DFT results

Ge3Si4Sn in P21/m, monoclinic | SCAN (remark: doubtful: it includes the strain energy of another functional's geometry) | energy of mixing from SiSn and SiGe in the R-3m structure 20.05 meV/atom
GeSi2Sn in P21/m, monoclinic | PBEsol | energy of mixing from SiSn and SiGe in the R-3m structure 22.14 meV/atom